Calculated properties

compound & symmetry & system & theory & result & expt. \\
\hline
MgZn$_4$O$_5$ (magnesium zinc oxide) & No. 160 & biaxial ε$_∥$ = -1.5%, (0001) plane & PBE & lattice constant a 3.218 Å; lattice constant c 40.37 Å; density 5.033 g/cm³; mean distance to the nearest neighbour 1.985 Å; shortest distance from O to its first shell of neighbours 1.968 Å; longest distance from O to its first shell of neighbours 1.995 Å & - \\
cubic PbTiO3 & Pm-3m & at 5 GPa & PBEsol & lattice constant a 3.886 Å; density 8.576 g/cm³; mean distance to the nearest neighbour 2.104 Å; shortest distance from O to its first shell of neighbours 1.943 Å; longest distance from O to its first shell of neighbours 1.943 Å; change in volume -2.436 % & PbTiO3 (cubic, Pm-3m) at ambient pressure: a = 3.97 Å; PbTiO3 (tetragonal, P4mm) at ambient pressure: density = 7.95 g/cm³ (single crystal, 293 K) \\
Ni3 O14 P2 V2 & No. 2 & - & PBE+U & lattice constant a 4.863 Å; lattice constant b 7.629 Å; lattice constant c 8.040 Å & - \\
As2 C1 Ca2 Y2 & No. 187 & - & PBEsol & lattice constant a 4.159 Å; lattice constant c 11.76 Å; density 3.956 g/cm³; mean distance to the nearest neighbour 2.659 Å & - \\
Nb2AsP & Pc & - & PBE & lattice constant a 4.823 Å; lattice constant b 4.823 Å; lattice constant c 6.272 Å; density 7.192 g/cm³; mean distance to the nearest neighbour 2.568 Å; β of the conventional cell 112.6 ° & - \\
Co2 Ge1 Ni2 Si1 & No. 6 & - & PBE & lattice constant a 5.070 Å; lattice constant b 3.746 Å; lattice constant c 7.160 Å; density 8.205 g/cm³; mean distance to the nearest neighbour 2.338 Å; β of the conventional cell 90.19 ° & - \\
Ge1 O8 Si3 & No. 12 & biaxial ε$_∥$ = -1.5%, (100) plane & PBEsol & lattice constant a 8.616 Å; lattice constant b 5.392 Å; lattice constant c 4.192 Å; density 4.859 g/cm³; mean distance to the nearest neighbour 1.765 Å; shortest distance from Si to its first shell of neighbours 1.751 Å & - \\
MnFeAlAs & P21 & -1% uniaxial strain along [100] & PBEsol & lattice constant a 4.578 Å; lattice constant b 4.655 Å; lattice constant c 4.690 Å; density 7.077 g/cm³; mean distance to the nearest neighbour 2.346 Å; shortest distance from Mn to its first shell of neighbours 2.363 Å & - \\